DFT results

ThPo2Br2 (space group C2/m), (001)-oriented surface, film thickness 6.7 Å by r2SCAN meta-GGA -> computed direct band gap 1.406 eV
HfPt2Cu (space group Pmmn), (100) surface, 9.1 Å film by MACE-MPA-0 (machine-learned potential) -> surface energy per unit area 1.4 J m⁻²